Calculated properties

- ordered K₀.₇₅Na₀.₂₅Cl (space group Cmmm, No. 65): HSE06 calculated lowest direct band-gap energy E_dir 6.395 eV
- Zn₂As₃Br (space group C2/c, No. 15): GGA-PBEsol polycrystalline transverse sound velocity 2.272 km s⁻¹, θD from the mean sound velocity 268.0 K
- Ti₅Zr (space group P6̄2m, No. 189), fixed Ti₅Ta cell: r²SCAN ⟨dNN⟩ 2.873 Å, mean Zr-site bond distance (CN = 12) 2.940 Å
- HfNb₂Mo (space group Cmmm, No. 65): GGA-PBEsol (remark: doubtful: the k-mesh, or the interpolation on it, may be too coarse) a-axis lattice constant 4.551 Å, cell parameter along the b axis 4.561 Å